the gas-phase dissociation AsH(iPr)⁻ → As(iPr)⁻ + H by ωB97M-V//ωB97X-D3(BJ) (remark: not checked against measurements) → ΔE of dissociation at 0 K 3.09 eV
gas-phase dissociation BMe2Et⁺ → BMe2 + C2H5⁺ by ωB97M-V//ωB97X-D3(BJ) (remark: not checked against measurements) → ΔE of dissociation at 0 K 3.00 eV
gas-phase dissociation Ti(GeH3)Cl3⁺ (rearranged) → Ti(GeH3)Cl2⁺ (rearranged) + Cl by ωB97M-V//ωB97X-D3(BJ) (remark: not checked against measurements; a ground state's spin is unsure) → ΔE of dissociation at 0 K 4.11 eV
the gas-phase dissociation SiH2(NHMe2)⁻ (in loosely held pieces) → SiH(NHMe2) + H⁻ by ωB97M-V//ωB97X-D3(BJ) (remark: not checked against measurements; the ion is at best metastable; a dipole-bound anion wouldn't show in this basis) → ΔE of dissociation at 0 K 2.54 eV
gas-phase dissociation HfCp2Br⁺ → HfCp2 + Br⁺ by ωB97M-V//ωB97X-D3(BJ) (remark: not checked against measurements; a ground state's spin is unsure) → ΔE of dissociation at 0 K 10.61 eV
gas-phase dissociation SiMe2(OSiMe3)⁺ → SiMe2⁺ + OSiMe3 by ωB97M-V//ωB97X-D3(BJ) (remark: not checked against measurements) → ΔE of dissociation at 0 K 6.54 eV
gas-phase dissociation V(iPr)Cl3⁻ → V(iPr)Cl2 + Cl⁻ by ωB97M-V//ωB97X-D3(BJ) (remark: not checked against measurements) → ΔE of dissociation at 0 K 3.04 eV
the gas-phase dissociation AlBr3(C2H4)⁺ → AlBr2(C2H4) + Br⁺ by ωB97M-V//ωB97X-D3(BJ) (remark: not checked against measurements) → ΔE of dissociation at 0 K 5.72 eV
gas-phase dissociation Mo(tBu)F5⁻ → Mo(tBu)F4 + F⁻ by ωB97M-V//ωB97X-D3(BJ) (remark: not checked against measurements) → ΔE of dissociation at 0 K 3.40 eV
breakup of the free negative ion CoOBr2⁻ into CoBr2⁻ and O fragments by ωB97M-V//ωB97X-D3(BJ) (remark: not checked against measurements; unsure, as CCSD(T) disagrees; the double hybrid and the other functionals disagree) → ΔE of dissociation at 0 K 3.44 eV
gas-phase dissociation SbCl2(OMe)⁻ → SbCl(OMe)⁻ + Cl by ωB97M-V//ωB97X-D3(BJ) (remark: not checked against measurements) → ΔE of dissociation at 0 K 3.49 eV
gas-phase dissociation ZnCl(Me-amd)⁻ → ZnCl + Me-amd⁻, Me-amd: N,N'-dimethylacetamidinato by ωB97M-V//ωB97X-D3(BJ) (remark: not checked against measurements) → ΔE of dissociation at 0 K 2.10 eV
the gas-phase dissociation AlCl2(SMe)⁻ → AlCl(SMe) + Cl⁻ by ωB97M-V//ωB97X-D3(BJ) (remark: not checked against measurements) → ΔE of dissociation at 0 K 2.44 eV
gas-phase dissociation ZnEt2(NHMe2)⁺ → ZnEt2⁺ + HNMe2 by ωB97M-V//ωB97X-D3(BJ) (remark: not checked against measurements) → ΔE of dissociation at 0 K 1.58 eV
gas-phase dissociation Rh(acac)(C2H4)2⁺ → Rh(acac)(C2H4) + C2H4⁺, acac: acetylacetonato by ωB97M-V//ωB97X-D3(BJ) (remark: not checked against measurements) → ΔE of dissociation at 0 K 4.80 eV
gas-phase H-loss channel [HfHCl2]⁺ → [HfCl2]⁺ + H by ωB97M-V//ωB97X-D3(BJ) (remark: not checked against measurements) → ΔE of dissociation at 0 K 3.01 eV
gas-phase dissociation SnMe2(NH2)⁻ → SnMe(NH2) + CH3⁻ by ωB97M-V//ωB97X-D3(BJ) (remark: not checked against measurements) → ΔE of dissociation at 0 K 2.81 eV
breakup of the free negative ion SiCl2Br⁻ into SiCl2⁻ and Br fragments by ωB97M-V//ωB97X-D3(BJ) (remark: not checked against measurements) → ΔE of dissociation at 0 K 3.95 eV
gas-phase unimolecular decomposition of the PH2(NCO) cation to the PH2 cation and neutral NCO by ωB97M-V//ωB97X-D3(BJ) (remark: not checked against measurements) → ΔE of dissociation at 0 K 3.96 eV
gas-phase dissociation InH2(NHMe)⁻ → InH2⁻ + NHMe by ωB97M-V//ωB97X-D3(BJ) (remark: not checked against measurements) → ΔE of dissociation at 0 K 1.92 eV
Ge⁻ formation from gas-phase GeF⁻ by fluorine atom loss by ωB97M-V//ωB97X-D3(BJ) (remark: not checked against measurements) → ΔE of dissociation at 0 K 5.03 eV
gas-phase dissociation BCl3(py)⁺ → BCl2(py) + Cl⁺, py: pyridine by ωB97M-V//ωB97X-D3(BJ) (remark: not checked against measurements) → ΔE of dissociation at 0 K 7.28 eV
gas-phase dissociation c-C4F7⁺ → C4F6⁺ (SMILES FC1(F)[C]C(F)(F)C1(F)F) (rearranged) + F, parent molecule: heptafluorocyclobutyl radical by ωB97M-V//ωB97X-D3(BJ) (remark: not checked against measurements) → ΔE of dissociation at 0 K 2.10 eV
dissociation of gaseous H3PO3⁺ into isomerized HOPHO2⁺ and atomic H, parent molecule: phosphonic acid by ωB97M-V//ωB97X-D3(BJ) (remark: not checked against measurements) → ΔE of dissociation at 0 K 1.32 eV
gas-phase fragmentation [MnO3]⁺ (rearranged structure) → O⁺ + MnO2 by ωB97M-V//ωB97X-D3(BJ) (remark: not checked against measurements; unsure, as CCSD(T) disagrees; the double hybrid and the other functionals disagree; spin-contaminated) → ΔE of dissociation at 0 K 7.10 eV
gas-phase dissociation InMe2(iPr)⁻ → InMe2⁻ + iPr by ωB97M-V//ωB97X-D3(BJ) (remark: not checked against measurements) → ΔE of dissociation at 0 K 1.38 eV
the gas-phase dissociation AlH(OMe)⁺ → Al(OMe)⁺ + H by ωB97M-V//ωB97X-D3(BJ) (remark: not checked against measurements) → ΔE of dissociation at 0 K 3.42 eV
the gas-phase dissociation SiMe2(NMe2)⁺ → SiMe2⁺ + NMe2 by ωB97M-V//ωB97X-D3(BJ) (remark: not checked against measurements) → ΔE of dissociation at 0 K 5.20 eV
gas-phase dissociation CH2=CMeCOOMe⁺ → CH3OCO⁺ + CH3CCH2, parent molecule: methyl methacrylate by ωB97M-V//ωB97X-D3(BJ) (remark: not checked against measurements) → ΔE of dissociation at 0 K 2.29 eV
gas-phase dissociation SiMeF⁺ → SiMe⁺ + F by ωB97M-V//ωB97X-D3(BJ) (remark: not checked against measurements) → ΔE of dissociation at 0 K 4.38 eV
gas-phase dissociation TiCl(OMe)3⁻ → Ti(OMe)3 + Cl⁻ by ωB97M-V//ωB97X-D3(BJ) (remark: not checked against measurements) → ΔE of dissociation at 0 K 1.68 eV
reaction IrCl(OH)⁺(g) → Ir(OH)(g) + Cl⁺(g) by ωB97M-V//ωB97X-D3(BJ) (remark: not checked against measurements; a ground state's spin is unsure; spin-contaminated) → ΔE of dissociation at 0 K 7.51 eV